First-principles data

1. amorphous Al2O3 surface with an OH density of 7.2 nm⁻², tricarbonyl(cycloheptatriene)molybdenum adsorbed on a full inhibitor layer of ethanol (bound by EtOH + OH* → C2H5O* + H2O; 5.4 per nm²), less one molecule per cell,, 1.11 nm² cell: transition-state theory on r²SCAN+rVV10 (remark: not checked against measurements; one patch of a glass that a learned potential made; the slab has a lower form; with estimated vibrations) Arrhenius activation energy Ea,des for desorption of the intact molecule, T = 250 °C 0.91 eV, log10(A_des / s⁻¹) for molecular desorption at 250 °C 19.2, log10(k_des/s⁻¹) for molecular desorption at 150 °C 8.3, log10(k_des/s⁻¹) for molecular desorption at 250 °C 10.4, log10(k_des/s⁻¹) for molecular desorption at 350 °C 11.8
2. amorphous InGaZnO4 with 6.9 OH per nm², surface Ga atom (bonded to 4 O; 1.7 Å below the adsorbate-free surface's top heavy atom; one of 2 alike) beside the adsorbed product of the step O-H* + O-Mg(C5H5)* → (O)2Mg* + CpH (earlier: MgCp2 binds at O-H and loses Cp as CpH), coverage 0.86 per nm²: HSE06 ΔSCF on r²SCAN+rVV10 geometries (remark: its lab check passed, but had no case like this; one small patch, and a learned potential made the glass; the surface is metastable, as it has a lower form; the product may have lower forms) Ga 2p3/2 chemical shift referenced to the substrate's own Ga 2p3/2 line -0.15 eV
3. decomposition of adsorbed CHC to adsorbed C2 and adsorbed H on silicon-terminated TiSi(210) (indexed with b < c < a): RPBE//rev-vdW-DF2 energy barrier for the surface reaction from the adsorbed initial state 1.21 eV
4. tetragonal ZrO2, interstitial Au (Au(i)): HSE06 (remark: the guest may have taken a host atom's site; this charge state isn't settled) d_min(Au–O), q = -1 2.40 Å